Simulation summary

RPA, on RPBE's structures predicts that the (001) face of Al3FeSi2 (space group Pbcn, #60) (sites: 1) has a ΔE_N* (RPA) of -1.52 eV.